Simulation summary

VHf₃S₂Se₆ [P3m1] was studied in LDA, where its magnetic moment per atom equals 0.1 μB per atom.
InAg₃AuNi [P6̄m2] was studied in HSE06, where its computed band gap equals 0.0 eV.
zirconium pentatelluride [Cmcm] (ε_[001] = +1.5%, uniaxial) was studied in r²SCAN+D3(BJ), where its cell volume per atom equals 34 Å³/atom.
NbGeC2 [P3m1] (on the lattice of NbSiC2) was studied in vdW-DF-cx, where its density of states within about 0.4 eV of the Fermi energy equals 0.333 states/eV per atom.
Au₅Nb₃ [P4/mmm] was studied in PBEsol, where its density of states within about 0.2 eV of the Fermi energy equals 0.838 states/eV per atom.
Within MS1, ZrPo [P6₃/mmc] (ε_[11̄00] = +1.5%, uniaxial) (remark: doubtful) is found to have an average vF of 3.741 10⁵ m/s.
PbMgSe2 [Pmc21] was studied in r²SCAN (remark: doubtful), where its hole effective mass mh* harmonically averaged over directions equals 0.901 mₑ.
Within PET-OMat-S (machine-learned potential), SC16 gallium(III) arsenide is found to have an empirical Vickers hardness estimate of 5.467 GPa, a longitudinal wave velocity of the polycrystalline aggregate of 4.368 km s⁻¹, a shear sound speed (polycrystalline) of 2.572 km s⁻¹ and a Debye temperature ΘD from the average sound velocity of 303.1 K. When GaAs (F-43m) is measured, the longitudinal speed of sound is 5.24 km/s, the transverse speed of sound is 3.35 km/s (single crystal, 300 K, piezoelectrically active shear mode) and the Debye temperature is 350 K. When GaAs (zinc blende, F-43m) is measured, the microindentation hardness is 721 kgf/mm², or 7.07 GPa (20 g load, PMT-3 microhardness tester).
MoMnAs [P-43m] (+1.5% uniaxial strain along [110], other dimensions held) was studied in HSE06, where its computed band gap equals 0.0 eV.
Within TASK, B₅PAs₃Sb [R3m] (biaxially strained by +0.5% in the (0001) plane) is found to have a hole effective mass mh* harmonically averaged over directions of 0.240 mₑ.
Within r²SCAN, Zn₂Co₂Ce₃ [C2/m] is found to have a lattice constant a of 11.30 angstrom, a b lattice parameter of 3.500 angstrom, a c lattice constant of 7.537 angstrom, a density ρ of 7.793 g/cm3, a mean NN distance of 2.530 angstrom and a lattice parameter β (conventional cell) of 106.9 deg.
Within N12, AuCsTe [Cmcm] is found to have an average high-frequency dielectric constant of 4.596 and a n_avg (long-wavelength limit, mean over directions) of 2.144.